{"compound": "LaZnPO", "space_group": "P4/nmm", "method": "r2SCAN", "computed Kane energy EP of the lowest direct interband transition [eV]": 0.00, "computed absorption onset relative to the band gap [eV]": 1.24}
{"compound": "LiMoO3", "space_group": "P2_1/c", "method": "r2SCAN", "V/N [Å³ per atom]": 10.5}
{"compound": "Sn2SI2", "space_group": "R-3m", "method": "r2SCAN", "mh* along the heaviest direction [mₑ]": 0.37, "splitting between the top two valence bands at the VBM [eV]": 1.78, "smallest splitting between the lowest and next conduction bands near the conduction band minimum [eV]": 0.71, "minimum splitting between the top two valence bands near the VBM [eV]": 1.64, "average in-plane hole effective mass (r2SCAN) [mₑ]": 0.22}
{"compound": "ZrIr3B4", "space_group": "P6_3/m", "method": "r2SCAN+rVV10, from the Fermi surface", "mean plasma frequency [eV]": 3.07}
{"compound": "Ca2H3I", "space_group": "P-3m1", "method": "r2SCAN+rVV10", "formation energy [eV per atom]": -0.97}
{"compound": "Y2Cl3", "space_group": "C2/m", "method": "r2SCAN+rVV10", "static dielectric constant ε0": 9.8}
{"compound": "TlNb3S6", "space_group": "P-62m", "method": "r2SCAN", "difference in reflectivity between polarization directions at a wavelength of 555 nm [points]": 13}
{"compound": "RhBe2", "space_group": "Fd-3m", "method": "PBEsol", "V/N [Å³ per atom]": 9.4}
{"compound": "BaSiN2", "space_group": "Cmce", "method": "r2SCAN", "formation energy [eV per atom]": -1.37}
{"compound": "SrGa2Si", "space_group": "Cmcm", "method": "r2SCAN+rVV10", "formation energy [eV per atom]": -0.47}
{"compound": "AgSb2Se3Cl", "space_group": "C2/m", "method": "r2SCAN+rVV10", "V/N [Å³ per atom]": 26.1}
{"compound": "ThPaTc2", "space_group": "Fm-3m", "method": "r2SCAN", "net magnetization [Bohr magnetons per atom]": 0.00}
{"compound": "PbCN2", "space_group": "Pnma", "method": "r2SCAN", "electronic dielectric constant": 5.53, "frequency of the lowest Γ-point optical mode [cm-1]": 10, "highest zone-centre vibrational frequency including the LO shift [cm-1]": 2165, "mean polar phonon frequency [cm-1]": 74}
{"compound": "CsLaO2", "space_group": "R-3m", "method": "r2SCAN", "remark": "without LO-TO splitting", "ω_max(Γ) [cm-1]": 415}
{"compound": "YCd2AuS4", "space_group": "P-3m1", "method": "r2SCAN+rVV10", "net magnetization [Bohr magnetons per atom]": 0.00}
{"compound": "full-Heusler Ir2MnSi", "method": "PBE", "V/N [Å³ per atom]": 13.7}
{"compound": "HgVO3", "space_group": "P-1", "method": "r2SCAN+D4", "net magnetization [Bohr magnetons per atom]": 0.00}
{"compound": "Nb2CS2", "space_group": "R-3m", "method": "r2SCAN", "hyperbolic bandwidth [eV]": 0.00, "metric chroma (C*)": 5, "CIELAB lightness": 70, "a* (redness/greenness)": 3, "CIELAB b*": 3, "minimum ħω_p over polarizations [eV]": 2.05}
{"compound": "Ti4O5", "space_group": "I4/m", "method": "r2SCAN+rVV10", "net magnetization [Bohr magnetons per atom]": 0.00}
{"compound": "Ni2PdAl2", "space_group": "I4/mmm", "method": "r2SCAN, from the Fermi surface", "mean plasma frequency [eV]": 5.61}
{"compound": "K2CuBi", "space_group": "Amm2", "method": "r2SCAN+rVV10", "formation energy [eV per atom]": -0.29}
{"compound": "NaInTi2O6", "space_group": "Pmc21", "method": "r2SCAN", "density ρ [g cm⁻³]": 5.11, "energy relative to competing phases [meV atom⁻¹]": 27, "energy of cohesion [eV per atom]": 5.74}
{"compound": "Li2AgPb", "space_group": "F-43m", "method": "anisotropic Eliashberg theory in PBEsol", "Tc (aniso. Eliashberg) [K]": 0.3}
{"compound": "Y3ScGe3", "space_group": "R3c", "method": "r2SCAN", "RMS Fermi velocity vF,rms [10⁵ m/s]": 2.63}
{"compound": "CaAcRuIr3", "space_group": "R3m", "method": "PBEsol", "logarithmically averaged phonon energy ħω_log [meV]": 8.0, "intrinsic London penetration depth [nm]": 104, "ξ_clean [nm]": 12, "Fermi-surface variation of the superconducting energy gap Δ [%]": 35, "λ⟨ω²⟩ [meV²]": 138}
{"compound": "rock-salt MgSe", "space_group": "Fm-3m", "method": "HSE06", "computed minimum direct energy gap [eV]": 3.55, "density ρ [g cm⁻³]": 4.20, "energy relative to competing phases [meV atom⁻¹]": 16, "experimental value": "density = 4.21 g/cm³ (rock salt); MgSe (zinc blende, F-43m): band gap = 4.05 eV (300 K)"}
{"compound": "SrGa2N2", "space_group": "R-3m", "method": "r2SCAN", "net magnetization [Bohr magnetons per atom]": 0.00}
{"compound": "Ni6SnSe2", "space_group": "I-4m2", "method": "r2SCAN+rVV10, for the best-conducting or the mean polarisation", "remark": "above a zero of ε1 at 3.40 eV that is too damped to count", "energy of the lowest-lying plasmon mode for the most conducting or the mean polarization [eV]": 18.12}
{"compound": "LiAcSb2Te", "space_group": "P4/nmm", "method": "r2SCAN+rVV10", "V/N [Å³ per atom]": 28.9}
{"compound": "PtHgCd", "space_group": "Pmmm", "method": "r2SCAN", "α²F-weighted log-average phonon energy from r2SCAN [meV]": 6.8, "λ⟨ω²⟩ [meV²]": 26}
{"compound": "SnAsBr", "space_group": "P-3m1", "method": "r2SCAN", "electronic part of the relative permittivity at the r²SCAN level": 7.42}
{"compound": "LiTlCl4", "space_group": "I-4", "method": "r2SCAN+rVV10", "computed hydrostatic band-gap deformation potential (∂Eg/∂ ln V) [eV]": 2.07, "band gap pressure coefficient [meV per GPa]": -164.0, "computed direct-gap volume deformation potential aV [eV]": 2.07}